Computed values

formula	symmetry	method	mean atomic volume [Å^3/atom]
ordered Mg0.25Zn0.75Te	#25	PBE+D3(BJ)	30.3